Within LDA, Li3AuCl4 in #160 is found to have a ΔHf of -1.6 eV atom⁻¹.